| compound | space group | theory | result |
|---|---|---|---|
| HfPdZn4 | P6/mmm | r2SCAN | shear modulus 58.0 GPa; Young's modulus 152 GPa; lateral contraction ratio ν 0.31; D<sub>calc</sub> 9.97 g/cm^3; B 130 GPa; A<sub>U</sub> 0.29 |
| CdRuCl<sub>6</sub> | C2/m | r2SCAN+rVV10 | conduction-band effective mass 11.00 m_0 |
| Sr<sub>3</sub>ScHf<sub>2</sub>As<sub>6</sub> | C2/m | r2SCAN+rVV10 | main component V<sub>zz</sub> of the EFG tensor at Sc -0.53 ×10²¹ V/m²; Sc-site field-gradient asymmetry parameter 0.03; size of the Sc NMR quadrupolar coupling C<sub>Q</sub> 2.83 MHz; frequency of the uppermost Sc NQR line 0.606 MHz; main component V<sub>zz</sub> of the EFG tensor at Hf -2.53 ×10²¹ V/m²; Hf-site field-gradient asymmetry parameter 0.02 |
| ordered Na<sub>0.25</sub>Li<sub>0.75</sub>NH<sub>2</sub> | I-4 | GW (G₀W₀@r2SCAN) | calculated smallest direct band-gap energy E<sub>g</sub>,dir 6.07 eV; quasiparticle weight at the valence band maximum 0.79; quasiparticle weight at the conduction band minimum 0.85 |
| LiNpF5 | C2/c | r2SCAN | magnetic moment 0.00 μ_B/atom |
| MnScCr<sub>2</sub>Se<sub>6</sub> | R3 | r2SCAN | magnetic moment at the Mn site 3.94 μB; magnetic moment at the Sc site 0.09 μB |
| C<sub>12</sub>H<sub>34</sub>B<sub>12</sub>N<sub>4</sub> | P-1 | r2SCAN+rVV10 | N 2p electron count per atom (filled states) 3.1; VBM-referenced center of mass of the occupied N 2p partial DOS -5.78 eV |
| LaPd<sub>2</sub>Al<sub>4</sub> | Pnma | r2SCAN | ΔE<sub>f</sub> -0.81 eV/atom |